DFT results

formula & space group & method & remark & surface energy [J/m2] \\
\hline
(1 0 0) Pb$_{3}$SiTe$_{4}$ surface & Pm$\bar{3}$m & r2SCAN+rVV10 & - & 0.27 \\
(9 1 $\bar{1}$) In$_{7}$Te surface & Cmmm & r2SCAN+rVV10 & perhaps lowered by a distortion & 0.36 \\
(11$\bar{2}$2) SrGeTeO$_{6}$ surface & P312 & r2SCAN meta-GGA & - & 1.03 \\
(1 0 1) stannite InZn$_{2}$CuS$_{4}$ surface & - & r2SCAN meta-GGA & - & 0.60 \\